Computed values

* monoclinic HfO2 (P21/c), Ba on Hf's site next to Ta on Hf's site, charge -2, spin 1/2, about C1 symmetry, nucleus: Hf with 7 O at 2.05 to 2.25 Å, 3.49 Å from the atom with the most spin: HSE06 (remark: hardly checked against measurements for such a metal; the isotropic part lacks core polarization) ¹⁷⁷Hf HFC principal value Aii (lowest in magnitude) 6.26 MHz, intermediate-magnitude principal value of the ¹⁷⁷Hf hyperfine tensor 6.88 MHz, largest-magnitude principal value of the ¹⁷⁷Hf hyperfine tensor 7.20 MHz
* cubic SiC (3C, F-43m) doped with 7.6×10²⁰ cm⁻³ Zn (1.56% of the Si sites), periodic neutral impurities, r2SCAN lattice of the undoped host, spin-orbit coupling neglected: LAK on r2SCAN geometries (remark: not checked against measurements; the valence band edge is ill-defined) computed VBM-referenced mean energy of the in-gap impurity band (IB) for majority spin 0.10 eV, computed lower edge of the majority-spin in-gap impurity band relative to the VBM 0.03 eV, computed top of the majority-spin in-gap impurity band relative to the VBM 0.17 eV, majority-spin in-gap impurity band (IB) filling factor 100 %, fraction of the majority-spin in-gap impurity band localized on Zn 10 %, percentage of the dopant-induced majority-spin band in the gap residing on the atoms next to zinc 28 %
* Al2 Cu1 (I4/mcm), self-supporting film (orientation (100), thickness 1.1 nm), 11-layer slab, Al-terminated on both sides, outermost Al–Al interlayer spacing 1.09 Å before relaxation, ordered H adlayer on the top surface at 3.5 atoms/nm²: r2SCAN (remark: partly reconstructed from the ideal cut) relaxed interlayer distance between layers 1 and 2 from the top 0.939 angstrom, relaxed interlayer distance between layers 2 and 3 from the top 0.845 angstrom, relaxed interlayer distance between layers 3 and 4 from the top 1.050 angstrom
* amorphous In-Zn oxide (In:Zn = 1:2), Zn atom (neighbours O at 2.02, 2.06, 2.08 and 2.31 Å; H at 1.65 Å; nearest metal Zn at 3.02 Å; 1.65 Å from the defect) at interstitial H (charge -1; as H on metal; nearest metals Zn at 1.7 Å, Zn at 1.8 Å, In at 2.9 Å, Zn at 3.0 Å and Zn at 3.2 Å): r2SCAN (remark: such values missed their lab check; a learned potential made the glass; usually not the lowest form at this charge) ⁶⁷Zn quadrupolar coupling constant C_Q -10.3 MHz, EFG asymmetry parameter η 0.81
* Sn at an Ni site in a-Ni55W45, averaged over sites: RPBE on r2SCAN geometries (remark: the same calculation in r2SCAN missed its lab check; a learned potential made the glass; some hops end in hardly any well; only 1 site gave a value; sites were chosen for an easy hop of the host's atom) relative activation energy for vacancy hopping vs Ni (barrier difference less binding) -0.17 eV
* gaseous CoCp(chd), name: (1,3-cyclohexadiene)(cyclopentadienyl)cobalt: ωB97M-V//ωB97X-D3(BJ) energy change of the cation on relaxation from the neutral geometry -0.45 eV
* MgO (Fm-3m), Li on Mg's site next to Ti on Mg's site, charge 0, spin 1/2, about Cs symmetry, nucleus: O with 1 Ti at 2.09 Å and 5 Mg at 2.12 to 2.13 Å, 2.09 Å from the atom with the most spin, mean of 2 alike: r2SCAN on HSE06 geometries oxygen-17 quadrupole coupling constant (QCC) 0.82 MHz, Voronoi spin population of the atom 0.030 electrons
* Si vacancy decorated with 2 H atoms near the interface of Si2N2O on Si(001), 3.5 Å on the silicon side of interface no. 1: HSE06 (remark: one site in one model; a broken-symmetry spin state; an unsure charge correction; not checked against measurements) passivation energy E_pass vs. molecular H2 (EF = Ev + Eg/2 of Si, exothermic if negative) -2.71 eV
* α-cristobalite SiO2(101) with a single-silanol density of 4.9 nm⁻², band of the O-H stretch of weakly hydrogen-bonded OH bonded to Si (the lower in wavenumber of 2 such; one mode per cell) at the reacting site after the step O-SiMe3* + MoO2Cl2 → O-MoO2Cl* + SiMe3Cl (earlier: SiMe3(NMe2) binds at O-H and loses NMe2 as HNMe2), 1.6 nm² per periodic cell: PBEsol (remark: the product may have lower forms) mean length of the bonds involved in the stretch 0.978 angstrom
* P21/c HfO2 with 6.25% of the cations replaced by La and 6.25% by P, σ = 0, single SQS configuration, Hf28La2P2O64: PBEsol one third of the trace of the static dielectric tensor at fixed strain 19.2, smallest principal value of εr^S (static) 16.1, middle eigenvalue of the static dielectric tensor at fixed strain 18.2, highest principal static k value at fixed strain 23.2
* PF3 adsorbed on the Al/Ru termination of RuAl(110): rev-vdW-DF2 vibrational zero-point energy change accompanying adsorption 0.05 eV, net Bader charge of the adsorbate -0.14 e, ΔΦ upon adsorption (1 adsorbate per 1.01 nm²) 0.38 eV, largest harmonic frequency of the adsorbed species 792 cm⁻¹
* Al4 As1 Sb3 (P-43m), gold interstitial defect (Au_i), ordered compound, μi set to the pure elements: HSE06 (remark: a lower state may be missing; not checked against measurements) energy of defect formation with the Fermi level at the gap centre 1.35 eV, favoured charge state with the Fermi energy at the middle of the band gap 1 e, formation energy E_f of the defect with charge +1 for a Fermi level at the top of the valence band 0.64 eV, formation energy E_f of the defect with charge 0 for a Fermi level at the top of the valence band 1.71 eV, formation energy E_f of the defect with charge -1 for a Fermi level at the top of the valence band 2.83 eV
* splitting of adsorbed SiHCl3 into adsorbed SiHCl2 and one chlorine adatom on Si-terminated TaSi2(10-12) with silicon predeposited at an areal density of 11.8 atoms/nm², slab cell with a surface area of 1.53 nm²: RPBE//rev-vdW-DF2 (remark: the reactant is unbound in this method, so this means little) activation energy from the adsorbed reactant 0.98 eV
* wurtzite AlN (P63mc), Ir on Al's site, charge -1, 3 unpaired electrons: r2SCAN shortest Ir–N interatomic distance 2.10 angstrom, bond-stretching force constant k between Ir and its nearest N neighbor 7.4 eV/Å², d(Ir–N) for the 2nd–4th nearest N atoms 2.15 angstrom, bond-stretching force constant between iridium and each of its 2nd to 4th closest nitrogen atoms 6.7 eV/Å²
* H-terminated Si(111) (one H per top Si atom) with 1.7 HCl per nm² adsorbed, 1.15 nm² slab cell: RPBE//r2SCAN+rVV10 (remark: a rebuilt layer, which a real surface needn't reach; r2SCAN+rVV10 missed its lab check on level shifts) shift of the vacuum level from the unmodified surface, relative to the potential deep in the slab 0.27 eV
* 4H-SiC, gallium-carbon pair (Ga_Si–C_i), 4H polytype, charge 0, spin 1/2, on the quasi-cubic site of Si, about Cs symmetry, nucleus: Ga with 5 C at 1.96 to 2.21 Å, part of the defect, 2.2 Å from the atom with the most spin: DD-PBE0 on HSE06 geometries ⁶⁹Ga quadrupolar coupling constant CQ 66.4 MHz, Voronoi spin population of the atom -0.001 electrons